Calculated properties

- MgAlF5 (space group Cm): HSE06 magnetization M 0.0 Bohr magnetons per atom
- Na3CuO2 (space group Ibam), no spin: PBE atomic volume 14 Å³/atom